First-principles data

Calculations on Fe₁₁O₁₆ (#20) with r²SCAN+U yield an atomic volume of 10.9 A^3/atom.
With r²SCAN+U, we obtain for PdNiCl₄ (0 0 1) (#10) a VBM depth below vacuum of 6.74 eV.
With r²SCAN, we obtain for CrSi₃ (#2) an atomic volume of 12.8 A^3/atom.
Calculations on Ga₂TeF₄ (#129) with r²SCAN+rVV10 yield a mass density of 4.53 g cm⁻³, a formation energy with respect to competing phases of 342 meV atom⁻¹ and an atomization energy per atom of 3.72 eV/atom.